Calculated properties

monoclinic Te8S (100) (C2) (11.0 Å film) was studied in GGA-PBEsol (remark: doubtful: the k-points may have missed a band edge, or a crossing of bands), where its electron affinity equals 3.96 eV.

Ga substituting for Sn in SnSiO4 (P21) (1 in 4) was studied in vdW-DF-cx, where its calculated widest gap near the Fermi level equals 2.381 eV and its calculated gap between filled and empty levels equals 0.183 eV.

Within GGA-PBE, rhombohedral YZnPO (11-20) (R-3m) (3.8 Å film) is found to have a calculated band gap of 1.92 eV.

Within revPBE, a (001) film of HfNi4As2 (about 8 Å thick (on the ordered crystal's own axes), with Pt for the outermost Ni) is found to have a work function of 4.73 eV.

A neutral As vacancy (V(As)) (site 1 of 3) in triclinic NaH2As3O9 (P-1) (30-atom cell) was studied in GGA-PBEsol, where its mean outward shift of the defect site's first shell of neighbours equals -0.428 Å and its largest shift of a host atom equals 1.599 Å.

orthorhombic YSc2N3 (010) (Immm) (4.6 Å film) was studied in DFT-LDA, where its electron affinity equals 3.05 eV.

Within GGA-PBE, tetragonal Fe2Pt8Co5Ni (I-42m) is found to have a magnetic moment of 1.11 μB/atom.

A neutral N vacancy (next to 4 In and 2 Sc) in ScIn3N4 (Pm-3m) (32-atom cell, from the pure elements) was studied in DFT-LDA (remark: doubtful: it includes the strain energy of another functional's geometry), where its formation energy equals 2.15 eV.

Within GGA-PBE, monoclinic Mg5ZnO6 (100) (C2/m) (6.3 Å film) is found to have a calculated smallest direct gap of 3.311 eV.

Within GGA-PBE, monoclinic Pb6S5Se (010) (C2/m) (18.9 Å film) (remark: doubtful: it includes the strain energy of another functional's geometry) is found to have a surface energy of 0.46 J/m2.

monoclinic Mg2Cd2HgSe5 (C2) was studied in r2SCAN meta-GGA, where its mean distance from Se to its 4 nearest neighbours equals 2.627 Å.

orthorhombic CsCNS (100) (Pnma) (11.9 Å film) was studied in r2SCAN meta-GGA, where its electron affinity equals 0.91 eV.

Within r2SCAN+D3(BJ), a neutral Sb interstitial in Sb4Se3Te3 (P-1) (30-atom cell) is found to have a calculated gap between filled and empty levels of 0.000 eV.

A (001)-oriented slab of Fe2Co (about 12 Å thick ({110} on the underlying cubic axes)) was studied in GGA-PBEsol, where its magnetic moment equals 2.36 μB/atom.

Within r2SCAN meta-GGA, tetragonal SiO2 (110) (I-4) (18.8 Å film) is found to have an electron affinity of 4.14 eV. Measurements on SiO2 (amorphous) find an electron affinity of 0.9 eV (300 K, approximate).

Within HSE06@PBE, a sheet of AgP2BiSe6 (R-3) (3 layers) (remark: doubtful) is found to have an ionization potential of 5.99 eV.